Computed values

Crystal  Space group  Case  Functional  Calculated energy band gap [eV]
(0 1 0)-oriented NbHfC2 surface  #59  slab thickness = 6.9 Å  DFT (PBE)  0.0
Cs2GeCl6  -  (111) thin film, approximately 11 Å thick, with Li on the outermost Cs sites  HSE06 hybrid DFT  3.3